Compound, Case, Functional, Remark, "Electron effective mass from the plasma frequency (undoped host, rigid bands, same n) [m_e]", "Unscreened ħω_p (undoped host, rigid bands, same electron concentration) [eV]"
α-Ga2O3 (R-3c) with Sn on 6.25% of the Ga sites (2.6×10²¹ cm⁻³), "periodic array of neutral dopants, at the undoped r2SCAN lattice, no spin-orbit coupling", r²SCAN, the same calculation in HSE06 missed its lab check, 0.538, 2.58